Simulation summary

compound & symmetry & case & theory & result \\
\hline
Be2Ge3O8 (001) surface & Pmn21 & - & r²SCAN & surface energy γ 1.23 J/m^2 \\
W4GeSi7 & P4/mmm & - & r²SCAN & density ρ 10.08 g/cm³; cohesion energy 5.69 eV per atom; total density of states (TDOS) at EF 0.386 per eV per atom \\
Mn2Co & I4/mmm & - & r²SCAN & enthalpy of formation -0.23 eV per atom \\
Cs4Pd & Cmcm & - & r2SCAN+rVV10 & incompressibility 3 GPa \\
DySc2Ta3N6 & P63/mcm & - & r²SCAN & volume 11.2 Å^3/atom \\
RbAsP2O7 & P-1 & - & HSE & theoretical energy gap 6.50 eV \\
FeLiNa3H6 & R-3c & - & HSE & theoretical energy gap 3.71 eV \\
AlBO3 & C2/m & temperature: 300 & Boltzmann equation in r2SCAN & average lattice thermal conductivity at 300 K (r2SCAN) 45.3 W m-1 K-1; lowest directional κL at 300 K (r2SCAN, phonon BTE) 23.74 W m-1 K-1; r2SCAN Boltzmann-transport lattice thermal conductivity anisotropy (highest/lowest direction) at 300 K 2.40; average relative linewidth ⟨Γ/ω⟩ at 300 K from the r2SCAN phonon Boltzmann equation 0.75 %; off-diagonal share of the lattice thermal conductivity at 300 K from r2SCAN Boltzmann transport 1.10 % \\
K2NaTe2I & P63/mmc & - & Meep, on r2SCAN+rVV10 with the gap of HSE06 & WGP extinction ratio at 193 nm 26.7 dB; wire-grid polarizer transmittance at 193 nm 29 % \\
Co2Al9 & P21/c & - & phonons alone in r2SCAN, at 300 K & r2SCAN electron mean free path at 300 K 10.3 nm \\
BiIn2La2Sb3 & Pm & - & r2SCAN+rVV10 & shear modulus μ 33 GPa; Young's modulus 83 GPa \\
Sc3O4 & Cmmm & - & GGA-PBEsol & total magnetic moment per atom 0.00 Bohr magnetons per atom \\